Calculated properties

| Compound | Symmetry | Case | Theory | Remark | Result |
|---|---|---|---|---|---|
| ordered Cs0.5Rb0.5Ag3Te1.5S0.5 | Cm, monoclinic | - | HSE06 | - | density ρ 4.673 g/cc; mean nearest-neighbor separation 2.752 Å; unit-cell edge length a 17.63 Å; cell parameter along the b axis 6.089 Å; length of lattice vector c 10.59 Å; ∠(a, c) of the conventional cell 126.8 ° |
| hexagonal ZnTe | P63mc, hexagonal | Fe_Zn, 1/18 substitution | HSE06 | doubtful: it includes the strain energy of another functional's geometry | substitutional energy 0.91 eV |